| Formula | Symmetry | System | Method | Result |
|---|---|---|---|---|
| L12-ordered Fe3Pt | - | chromium atom occupying a platinum lattice site, 1 in 8 | SevenNet-0 (machine-learned potential) | substitution energy 0.16 eV |
| tetragonal Sc2VRh5B2 | P4/mbm, tetragonal | niobium atom occupying a vanadium lattice site, 1 in 4 | DFT (r2SCAN) | lattice constant a 9.345 Å; lattice constant c 3.067 Å; mean distance from the doped site to its 8 nearest neighbours 2.664 Å; change in volume per atom 1.036 % |
| cubic LiCu3MnSe4 | P-43m, cubic | neutral copper antisite on the manganese site, 36-atom cell | DFT (PBEsol) | mean outward shift of the defect site's first shell of neighbours 0.078 Å; largest shift of a host atom 0.078 Å |
| orthorhombic TaWMoP3 | Pmm2, orthorhombic | - | v2-sregTM | density of states within about 0.4 eV of the Fermi level 0.366 states/eV per atom |
| Sr6Pt2Au | P-31m | - | r²SCAN+SOC | calculated band gap 0.00 eV |
| monoclinic BaCuSi2P3 | P21/m, monoclinic | silver atom occupying a copper lattice site, 1 in 6 | hybrid DFT (HSE06) | calculated widest gap near the Fermi level 1.250 eV; calculated gap between filled and empty levels 1.250 eV |
| tetragonal Ti2Ag | I4/mmm, tetragonal | antimony atom occupying a titanium lattice site, 1 in 18 | hybrid DFT (HSE06) | substitution energy -0.39 eV |
| trigonal ordered Sn0.25Ge0.6875Si0.0625 | P3m1, trigonal | neutral germanium antisite on the tin site (site 1 of 4), 48-atom cell | DFT (PBEsol) | density of states within about 0.4 eV of the Fermi level 0.167 states/eV per atom |